Calculated properties

With DFT-LDA, we obtain for Ti2Ni2Si in No. 71 a theoretical band gap of 0.00 eV.
Calculations on HfTaV2C4 in No. 65 with HSE yield a volume of 10.3 Å³/atom.
Calculations on ordered Cd0.2Zn0.8S0.2Te0.8 in No. 82 (cell parameters taken from MgZn4STe4) with HSE yield a theoretical band gap of 2.12 eV.
Calculations on Ba4AsSe2Br in No. 10 with HSE yield a mean distance from the Br site to its 6 nearest neighbours of 3.435 Å.